We ran rev-vdW-DF2 on an ordered monolayer of the sulfonic acid C8H18O3S (R-SO3H → RSO3* + H*, R = octyl, H* on a surface anion) on clean wz-ZnO(10-10) surface (remark: this kind of calculation missed its lab check) and found that its packing density with the lowest energy per molecule (out of 2.39, 2.98 and 3.98) is 2.98 molecules/nm².